First-principles data

HSE06 predicts that Cr₂NiAu in P4/mmm (under uniaxial strain of +2.4% in the [110] direction, other dimensions fixed) has a magnetic moment per atom of 0.24 μ_B/atom.
MACE-MPA-0 (machine-learned potential) gives Sc₄BiS₃ in Pmmm a G_VRH of 41.30 GPa, an E_VRH of 105.0 GPa, a νH of 0.272, a longitudinal sound speed in the polycrystalline material of 5.139 km s⁻¹, a polycrystalline shear wave velocity of 2.878 km s⁻¹ and a θD from elastic constants of 350.2 K.
r²SCAN+D3(BJ) predicts that Kr in Fm3̄m (at a pressure of 4 GPa) has a νH of 0.317.
PBEsol predicts that C15 TiCr₂ (+2.4% uniaxial strain parallel to [111]) has a strain-induced change in total energy of 5.128 meV atom⁻¹ and a uniaxial stress (+ tensile, − compressive) of 5.444 GPa.